First-principles data

formula; system; method; remark; ¹⁷O quadrupole coupling C_Q (eQV_zz/h) [MHz]
low-density a-InGaZnO₄ (ρ = 4.75 g/cm³); O atom (bonded to 2 In, 1 Ga and 1 Zn at 1.85 to 2.47 Å), pristine structure from quench run 1; HSE06 on r2SCAN geometries; "such values missed their lab check; a learned potential made the glass"; -3.37